Simulation summary

LaH2At in Pmmn
functional: r²SCAN
electron density of states mass: 1.4 m_e
effective density of conduction states at 300 K: 4.1e+19 per cm³
distance to the next conduction band: 0.00 eV
hole mass: 0.69 m_e
hole density of states mass: 1.1 m_e
effective density of valence states at 300 K: 2.8e+19 per cm³

Nb2V3Ni in P63/mmc
functional: r²SCAN
mean Bader basin volume (Nb): 16.3 Å³
mean Bader basin volume (V): 12.8 Å³
mean Bader basin volume (Ni): 15.8 Å³

orthorhombic CuYPbSe₂S in Cmcm, #63
functional: r²SCAN
electrons per atom (filled shells, Se 4p): 4.7
band centre from the valence band top (filled shells, Se 4p): -2.47 eV
electrons per atom (filled shells, S 3p): 4.8
band centre from the valence band top (filled shells, S 3p): -3.22 eV

monoclinic Y₄As₂PTe in P2/m, #10
functional: r2SCAN+rVV10
formation energy: -1.8 eV/atom

α-AlLuB₄
functional: r²SCAN
shear modulus: 160 GPa
Young's modulus: 374 GPa
Poisson ratio: 0.17
density: 6.95 g/cm³
hydrostatic bulk modulus: 184 GPa
universal anisotropy index: 0.77

orthorhombic MnLa₃Se₆ in Cmc2₁, #36
functional: r2SCAN+rVV10
site moments (Mn): 3.89 μB

tetragonal MnSrSbF in P4/nmm, #129
functional: r2SCAN shifted to the HSE06 gap
refractive index at 589 nm (across c): 3.25
refractive index at 589 nm (along c): 2.99

tetragonal PaAcSi₂O₈ in I4̄m2, #119
functional: r²SCAN
nearest neighbours (Si–O): 1.63 Å
nearest neighbours (Pa–O): 2.34 Å
nearest neighbours (Ac–O): 2.45 Å

tetragonal Ba₅Sb₃O in I4/mcm, #140
functional: r2SCAN+rVV10
formation energy: -1.7 eV/atom

MgAl8 in I4/mmm
functional: r²SCAN
shear modulus: 43.0 GPa
Young's modulus: 110 GPa
Poisson ratio: 0.28
density: 2.68 g/cm³
hydrostatic bulk modulus: 83.4 GPa
universal anisotropy index: 0.09

orthorhombic TiLa₂SrN₄ in Cmcm, #63
functional: r²SCAN
electrons per atom (filled shells, N 2p): 4.1
band centre from the valence band top (filled shells, N 2p): -1.64 eV

monoclinic Ga₄Cu₂Zr₃ in C2/m, #12
functional: r²SCAN
shear modulus: 74.0 GPa
Young's modulus: 186 GPa
Poisson ratio: 0.26
density: 7.46 g/cm³
hydrostatic bulk modulus: 125 GPa
universal anisotropy index: 0.98

tetragonal In₂Rh₃V in P4/mmm, #123
functional: r²SCAN
electrons per atom (filled shells, In 5p): 2.1
band centre from the Fermi level (filled shells, In 5p): -4.12 eV

Na4Y3PaSe8 in R-3m
functional: r2SCAN+rVV10
field gradient Vzz (Y): -0.76 ×10²¹ V/m²
field gradient's asymmetry (Y): 0.87

K3Ag2VCl9 in P-3m1
functional: HSE06
calculated band gap: 0.0 eV

triclinic C₂₀H₂₄N₄O₈ in P1̄, #2
functional: r2SCAN+rVV10
nearest neighbours (H–N): 1.02 Å
nearest neighbours (H–O): 1.02 Å
nearest neighbours (C–H): 1.08 Å
nearest neighbours (C–O): 1.22 Å
nearest neighbours (C–N): 1.32 Å
nearest neighbours (C–C): 1.33 Å

orthorhombic Ir₃Co in Pmm2, #25
functional: r²SCAN
reflectance (450 nm): 68 %
reflectance (550 nm): 69 %
reflectance (633 nm): 70 %
reflectance (650 nm): 70 %

tetragonal Cd₄HgO₅ in I4/m, #87
functional: r²SCAN
interband onset: 0.48 eV
sunlight absorbed by an opaque piece: 79 %
daylight through a 10 nm film: 67 %
width of hyperbolic range: 0.00 eV
mean interband ε2 from 800 to 2500 nm: 0.23

monoclinic Am₃Cr₄LaO₁₂ in Pm, #6
functional: r2SCAN+U
electrons per atom (filled shells, Am 6d): 1.1
band centre from the valence band top (filled shells, Am 6d): -4.76 eV
electrons per atom (filled shells, Am 5f): 6.2
band centre from the valence band top (filled shells, Am 5f): -0.85 eV
electrons per atom (filled shells, O 2p): 4.9
band centre from the valence band top (filled shells, O 2p): -4.27 eV

triclinic C₉H₂₁CuIN₃ in P1̄, #2
functional: r2SCAN+rVV10
mean Bader basin volume (N): 11.8 Å³
mean Bader basin volume (H): 6.7 Å³
mean Bader basin volume (Cu): 15.4 Å³
mean Bader basin volume (C): 8.3 Å³
mean Bader basin volume (I): 47.1 Å³

orthorhombic Ag₃Ca in Pmmn, #59
functional: r²SCAN
daylight through a 10 nm film: 49 %
width of hyperbolic range: 0.00 eV
mean interband ε2 from 800 to 2500 nm: 33

triclinic C₁₈H₈CuF₄N₂O₄ in P1̄, #2
functional: r2SCAN+rVV10 shifted to the HSE06 gap
refractive index at 589 nm (at 50° from a): 1.59
refractive index at 589 nm (at 35° from b): 1.90
refractive index at 589 nm (nearly perpendicular to the ab plane): 1.93

monoclinic FeSrKBr₅ in C2/c, #15
functional: r2SCAN+U+rVV10 shifted to the HSE06 gap
refractive index at 589 nm (nearly perpendicular to the bc plane): 1.73
refractive index at 589 nm (at 5° from c): 1.74
refractive index at 589 nm (along b): 1.75

hexagonal ZnAgMg in P6̄m2, #187
functional: r²SCAN
wavelength (dip in reflectance): 610 nm
reflectance (dip in reflectance): 65 %

CaPdAgIn in F-43m
functional: r²SCAN
volume: 20 Å³/atom

Sc2ZrSe in Cmcm
functional: r²SCAN
elastic constant (C11): 171 GPa
elastic constant (C12): 46.9 GPa
elastic constant (C13): 68.1 GPa
elastic constant (C22): 154 GPa
elastic constant (C23): 51.0 GPa
elastic constant (C33): 140 GPa

Zr2CBi in P63/mmc
functional: r²SCAN
volume: 19 Å³/atom

rhombohedral Ir₁₂CaB₆ in R3̄m, #166
functional: r²SCAN
absorption of a small sphere in water (400 to 700 nm): 11 μm²/μm³
absorption of a small sphere in water (700 to 1350 nm): 4.2 μm²/μm³

cubic RhNiLa₂ in Fm3̄m, #225
functional: r²SCAN
mean Bader charge (La): 1.27 e
mean Bader charge (Ni): -1.02 e
mean Bader charge (Rh): -1.51 e

rhombohedral UHgK₂I₆ in R3, #146
functional: r2SCAN+U
calculated band gap: 1.0 eV

ZrAgZnIn in Pmmm
functional: r²SCAN
interband ε2 (3 eV): 12
interband ε2 (5 eV): 11

monoclinic MnLi₂Cl₅ in Cm, #8
functional: r2SCAN+U
field gradient Vzz (Li): -0.046 ×10²¹ V/m²
field gradient's asymmetry (Li): 0.52
quadrupole coupling size (Li): 0.045 MHz
highest NQR line (Li): 0.023 MHz
field gradient Vzz (Mn): 0.58 ×10²¹ V/m²
field gradient's asymmetry (Mn): 0.98